{"formula": "the reaction Hf(NH3)Cp2Cl2* → Hf(NH3)Cp2Cl* + Cl* on Hf/N-terminated HfN(100)", "xc": "harmonic transition-state theory on optB88-vdW//rev-vdW-DF2", "remark": "the same calculation in rev-vdW-DF2 missed its lab check on barriers; no saddle, as the path falls straight to the products", "lg(k_fwd/s⁻¹) at 200 °C": 9.6, "lg(k_fwd/s⁻¹) at 300 °C": 10.3, "lg(k_fwd/s⁻¹) at 400 °C": 10.7, "common logarithm of the rate constant of the back reaction in s⁻¹ per site, at 300 °C and unit coverages": 5.8}
{"formula": "reaction MoCp2* → Mo(Cp)* + (Cp)* on Mo(111)", "xc": "harmonic transition-state theory on rev-vdW-DF2", "remark": "this method missed its lab check on barriers; an adsorbate's ring lies on the surface, and has nearly left its metal", "lg(k_fwd/s⁻¹) at 200 °C": 8.2, "lg(k_fwd/s⁻¹) at 300 °C": 9.1, "lg(k_fwd/s⁻¹) at 400 °C": 9.7}
{"formula": "CF2(ads) → CF(ads) + F(ads) on the Rh(100) surface", "xc": "harmonic transition-state theory on RPBE//rev-vdW-DF2", "lg(k_fwd/s⁻¹) at 200 °C": 8.5, "lg(k_fwd/s⁻¹) at 300 °C": 9.2, "lg(k_fwd/s⁻¹) at 400 °C": 9.7, "common logarithm of the rate constant of the back reaction in s⁻¹ per site, at 300 °C and unit coverages": 2.1}
{"formula": "reaction AlH(CH3)2* → Al(CH3)2* + H* on Al-terminated θ-CuAl2(001) precovered with 2.2 Me-amd per nm²", "case": "1.83 nm² cell, Me-amd: N,N'-dimethylacetamidinate", "xc": "harmonic transition-state theory on optB88-vdW//rev-vdW-DF2", "remark": "the same calculation in rev-vdW-DF2 missed its lab check on clean surfaces' barriers; the layer has a lower arrangement that the search missed", "lg(k_fwd/s⁻¹) at 200 °C": 7.1, "lg(k_fwd/s⁻¹) at 300 °C": 8.1, "lg(k_fwd/s⁻¹) at 400 °C": 8.8, "common logarithm of the rate constant of the back reaction in s⁻¹ per site, at 300 °C and unit coverages": 10.6, "log₁₀ of the reaction probability per gas-surface collision at 300 °C, without blocking by the layer": 0.0}
{"formula": "dissociation of adsorbed MoO into adsorbed Mo and O on Si-terminated Mo3Si(110) precovered with 14.8 Si per nm²", "case": "surface cell area 1.35 nm²", "xc": "harmonic transition-state theory on r²SCAN+rVV10//rev-vdW-DF2", "remark": "the same calculation in rev-vdW-DF2 missed its lab check on clean surfaces' barriers; the surface itself rearranges; an adsorbed state may be short-lived; the layer has a lower arrangement that the search missed; the barrier may be too high, as the path starts above the reactants' lowest state; the saddle has no imaginary mode on a rigid slab; a lower path, on which other bonds change too, may exist", "lg(k_fwd/s⁻¹) at 200 °C": 5.7, "lg(k_fwd/s⁻¹) at 300 °C": 6.9, "lg(k_fwd/s⁻¹) at 400 °C": 7.8}
{"formula": "reaction Al(acac)* → Al* + acac* on Al-terminated NiAl(100)", "case": "acac: acetylacetonate", "xc": "harmonic transition-state theory on r²SCAN+rVV10//rev-vdW-DF2", "remark": "the same calculation in rev-vdW-DF2 missed its lab check on barriers; DFT didn't follow the whole path", "lg(k_fwd/s⁻¹) at 200 °C": 7.1, "lg(k_fwd/s⁻¹) at 300 °C": 8.2, "lg(k_fwd/s⁻¹) at 400 °C": 8.9, "common logarithm of the rate constant of the back reaction in s⁻¹ per site, at 300 °C and unit coverages": 2.8}
{"formula": "elementary step cyclo[C(CH2CH3)(SiH3)CHCHCHCH]* → (EtCp)* + SiH3* on Ni/Si-terminated (010) NiSi in the b < a < c axis convention", "xc": "harmonic transition-state theory on RPBE//rev-vdW-DF2", "lg(k_fwd/s⁻¹) at 200 °C": 1.8, "lg(k_fwd/s⁻¹) at 300 °C": 3.9, "lg(k_fwd/s⁻¹) at 400 °C": 5.4, "log10 of the fraction of gas-phase collisions with the surface that lead to reaction at 300 °C": -8.5}
{"formula": "surface dissociation step RuCl3* + * → RuCl2* + Cl* on Al/Ru-terminated RuAl(110)", "xc": "harmonic transition-state theory on optB88-vdW//rev-vdW-DF2", "remark": "the same calculation in rev-vdW-DF2 missed its lab check on barriers", "lg(k_fwd/s⁻¹) at 200 °C": 11.6, "lg(k_fwd/s⁻¹) at 300 °C": 11.8, "lg(k_fwd/s⁻¹) at 400 °C": 11.9, "common logarithm of the rate constant of the back reaction in s⁻¹ per site, at 300 °C and unit coverages": 7.5}
{"formula": "reaction CH3* → CH2* + H* on Si-terminated NiSi2(111) precovered with 3.5 CH3 per nm²", "case": "surface cell area 1.15 nm²", "xc": "harmonic transition-state theory on rev-vdW-DF2", "remark": "this method missed its lab check on clean surfaces' barriers", "lg(k_fwd/s⁻¹) at 200 °C": -3.8, "lg(k_fwd/s⁻¹) at 300 °C": -1.0, "lg(k_fwd/s⁻¹) at 400 °C": 1.0, "common logarithm of the rate constant of the back reaction in s⁻¹ per site, at 300 °C and unit coverages": 6.3}
{"formula": "Langmuir–Hinshelwood reaction of N2H4* with I* yielding NH2NH* and HI* on N-terminated epsilon-TaN(10-11)", "xc": "harmonic transition-state theory on rev-vdW-DF2", "remark": "this method missed its lab check on barriers", "base-10 logarithm of the per-site forward rate constant in s⁻¹ at 200 °C and unit coverages": -2.0, "base-10 logarithm of the per-site forward rate constant in s⁻¹ at 300 °C and unit coverages": 0.6, "base-10 logarithm of the per-site forward rate constant in s⁻¹ at 400 °C and unit coverages": 2.5, "common logarithm of the rate constant of the back reaction in s⁻¹ per site, at 300 °C and unit coverages": 8.1}
{"formula": "reaction Ir(C2H4)2(Cp)* → Ir(C2H4)(Cp)* + C2H4* on Ir(211) precovered with 4.4 CO per nm²", "case": "surface cell area 1.82 nm²", "xc": "harmonic transition-state theory on optB88-vdW//rev-vdW-DF2", "remark": "the same calculation in rev-vdW-DF2 missed its lab check on clean surfaces' barriers; an adsorbate's ring lies on the surface, and has nearly left its metal; the barrier may be far too high, as the path may not begin at the reactant's lowest pose", "lg(k_fwd/s⁻¹) at 200 °C": 1.0, "lg(k_fwd/s⁻¹) at 300 °C": 2.9, "lg(k_fwd/s⁻¹) at 400 °C": 4.2, "common logarithm of the rate constant of the back reaction in s⁻¹ per site, at 300 °C and unit coverages": -5.9}
{"formula": "the reaction Co(Me-amd)2* → Co(CH3NC(CH2)NCH3)(Me-amd)* + H* on Si-terminated CoSi2(111) precovered with 6.1 Co per nm²", "case": "1.49 nm² cell, Me-amd: N,N'-dimethylacetamidinate", "xc": "harmonic transition-state theory on r²SCAN+rVV10//rev-vdW-DF2", "remark": "the same calculation in rev-vdW-DF2 missed its lab check on clean surfaces' barriers; may include the slab's own magnetism; the program warned about an electronic state; may be too fast, as any rise to the separated fragments isn't counted; may be bound too weakly, as this method favours another spin", "lg(k_fwd/s⁻¹) at 200 °C": 5.1, "lg(k_fwd/s⁻¹) at 300 °C": 6.3, "lg(k_fwd/s⁻¹) at 400 °C": 7.2, "log10 of the fraction of gas-phase collisions with the surface that lead to reaction at 300 °C": 0.0}
{"formula": "step cyclo[CH(SiI2)CHCHCHCH]* → (C5H5)* + SiI2* on Mo/Si-terminated tetragonal MoSi2(110)", "xc": "harmonic transition-state theory on RPBE//rev-vdW-DF2", "lg(k_fwd/s⁻¹) at 200 °C": 3.2, "lg(k_fwd/s⁻¹) at 300 °C": 5.1, "lg(k_fwd/s⁻¹) at 400 °C": 6.4, "common logarithm of the rate constant of the back reaction in s⁻¹ per site, at 300 °C and unit coverages": 8.5}
{"formula": "elementary step P(CH3)3* → P(CH3)2* + CH3* over Al/Cu-terminated η2-CuAl(001) with lattice axes ordered b < c < a", "xc": "harmonic transition-state theory on optB88-vdW//rev-vdW-DF2", "remark": "the same calculation in rev-vdW-DF2 missed its lab check on barriers", "lg(k_fwd/s⁻¹) at 200 °C": -3.8, "lg(k_fwd/s⁻¹) at 300 °C": -0.7, "lg(k_fwd/s⁻¹) at 400 °C": 1.4, "common logarithm of the rate constant of the back reaction in s⁻¹ per site, at 300 °C and unit coverages": -7.5, "log10 of the fraction of gas-phase collisions with the surface that lead to reaction at 300 °C": -5.2}
{"formula": "reaction Co(tmeda)Cl2* + Si(CH3)3* → Co(tmeda)Cl* + SiCl(CH3)3* on Co(0001)", "case": "tmeda: tetramethylethylenediamine", "xc": "harmonic transition-state theory on rev-vdW-DF2", "remark": "this method missed its lab check on barriers; a bond is so stretched that an adsorbate may be little more than its pieces; the barrier may be far too high, as the path may not begin at the reactant's lowest pose; the path may not begin at the reactant's pose; only an estimate, as no saddle converged", "base-10 logarithm of the per-site forward rate constant in s⁻¹ at 200 °C and unit coverages": -6.6, "base-10 logarithm of the per-site forward rate constant in s⁻¹ at 300 °C and unit coverages": -3.1, "base-10 logarithm of the per-site forward rate constant in s⁻¹ at 400 °C and unit coverages": -0.7}
{"formula": "the reaction SiI* → I* + Si* on Si-terminated HfSi(210) (axes b < c < a)", "xc": "harmonic transition-state theory on rev-vdW-DF2", "remark": "this method missed its lab check on barriers", "lg(k_fwd/s⁻¹) at 200 °C": 11.5, "lg(k_fwd/s⁻¹) at 300 °C": 11.6, "lg(k_fwd/s⁻¹) at 400 °C": 11.7, "common logarithm of the rate constant of the back reaction in s⁻¹ per site, at 300 °C and unit coverages": 8.4}